[revTPSS] orthorhombic ordered Sn0.5Ge0.5C in Amm2, #38: computed band gap = 0.00 eV
[GGA-PBEsol] Al4Sb3P in P-43m, neutral P-on-Al antisite, 32-atom cell: mean outward shift of the defect site's first shell of neighbours = 0.055 Å, largest shift of a host atom = 0.226 Å
[optPBE-vdW] tetragonal La3Rh2C2N3 in I4/mmm, #139, neutral vacancy on the La sublattice (13-fold site), 50-atom supercell, referenced to the pure elements (remark: doubtful: it includes the strain energy of another functional's geometry): formation energy = 3.30 eV
[EV93] rhombohedral HgZn4STe4 in R3m, #160, (11-20) facet, 8.5 Å thick: electron affinity = 3.28 eV
[DFT-LDA] rhombohedral CdS in R3m, #160, neutral vacancy on the S sublattice (site 3 of 3), 24-atom supercell, S-rich conditions (remark: doubtful: it includes the strain energy of another functional's geometry): formation energy = 3.52 eV
[vdW-DF3-opt2] Sc3CuAl2 in P4/mmm, (101) surface, 12.3 Å film (remark: doubtful: it includes the strain energy of another functional's geometry): surface energy = 1.72 J/m2
[rev-vdW-DF2] monoclinic ZrPtSe4 in C2/m, #12: hole mass (harmonic mean over directions) = 0.607 m_e
[GGA-PBEsol] spinel ZnCo2O4, neutral Zn-on-Co antisite defect, 28-atom simulation cell: net spin moment of the cell = 1 μB, largest spin moment on one atom = 0.225 μB
[GGA-PBEsol] rhombohedral Ge13Si in R3, #146, neutral vacancy on the Ge sublattice (site 2 of 5), 42-atom supercell, Si-rich conditions (remark: doubtful): formation energy = 2.28 eV
[HISS] trigonal Sr2YS3 in P-3m1, #164, (10-10) facet, 10.5 Å thick: computed band gap = 0.00 eV
[DFT-LDA] Sr2NiO3Cl in P4/nmm, (100) surface, 7.6 Å film: density of states within about 0.2 eV of the Fermi level = 0.384 states/eV per atom, spin polarisation near the Fermi level = 3.26 %, largest spin moment on one atom = 0.710 μB
[HSE] orthorhombic Ba2PtAuAl4 in Amm2, #38 (remark: doubtful: it includes the strain energy of another functional's geometry): formation energy = -0.71 eV/atom
[rev-vdW-DF2] trigonal Ti2W7 in P-3m1, #164, Ta substitutional on W (next to 4 Ti and 10 W), 1/28 substitution: density of states within about 0.4 eV of the Fermi level = 0.743 states/eV per atom
[optPBE-vdW] tetragonal La3In4Ge in I4/mcm, #140: density of states within about 0.4 eV of the Fermi level = 0.685 states/eV per atom
[DFT-LDA] orthorhombic ordered Si0.5Ge0.25Sn0.25 in Fmm2, #42, (010) facet, 19.4-Å-thick slab passivated with hydrogen (remark: doubtful: it includes the strain energy of another functional's geometry): surface energy relative to the bulk and H2 molecules = 0.204 J/m²
[GGA-PBEsol] orthorhombic Zr4Sn in Imma, #74, Y substitutional on Zr (11-fold site), 6.25% Y substitution: density of states within about 0.4 eV of the Fermi level = 1.138 states/eV per atom
[GGA-PBEsol] tetragonal Cd3Zn2S3Te2 in I-4m2, #119: elastic Debye temperature = 218.0 K
[HSEsol] orthorhombic Nb8Ge in Fmmm, #69, neutral Ge-on-Nb antisite defect (next to 2 Ge and 12 Nb), 36-atom simulation cell: density of states within about 0.4 eV of the Fermi level = 0.724 states/eV per atom
[r²SCAN] HfZrV2Se8 in C2/m, sheet, 1 layer: magnetic moment = 0.19 μB/atom
[DFT-LDA] MgPbF6 in R-3, Bi substituting for Pb, 1 in 4: net spin moment of the cell = 0.999 μB, largest spin moment on one atom = 0.221 μB
[HSE] rhombohedral RbScTe2 in R-3m, #166, (11-20) facet, 4.3 Å thick: computed band gap = 2.70 eV
[r²SCAN] ZrNb2Mo in P4/mmm, (110) surface, 6.8 Å film: density of states within about 0.2 eV of the Fermi level = 1.181 states/eV per atom
[HSE] tetragonal RbLiSe in P4/nmm, #129, neutral vacancy on the Li sublattice, 24-atom simulation cell: computed widest gap near the Fermi level = 3.140 eV, computed gap between filled and empty levels = 0.000 eV, net spin moment of the cell = 0.995 μB, largest spin moment on one atom = 0.142 μB
[rVV10] CaOBr in C2/m, sheet, 1 layer: hole mass (harmonic mean over directions) = 0.797 m_e